We ran HSE06 on the zinc-calcium pair (Zn(Ga)–Ca(Ga)) in gallium(III) nitride (charge -1, spin 1/2, about Cs symmetry, nucleus: N with 2 Ga at 1.92 Å, 1 Zn at 2.03 Å and 1 Ca at 2.23 Å, with the most spin) and found that its ¹⁴N HFC principal value Aii (lowest in magnitude) is -8.00 MHz, its ¹⁴N HFC principal value Aii (second largest in magnitude) is -8.15 MHz, its A(¹⁴N) principal value (largest in magnitude) is 100 MHz and its core spin-polarisation contribution to the ¹⁴N Fermi contact term is -36.7 MHz.